Calculated properties

Task: estimate the GGA-PBEsol result for Ar diffusion along the Σ11 (113)[1-10] symmetric tilt grain boundary in fcc Rh (remark: the same calculation in r2SCAN missed its lab check).
Answer: Ar–V pair migration energy along [1-10] (Rh sites) 2.49 eV and Ar–V pair migration energy along [33-2] (Rh sites) 3.13 eV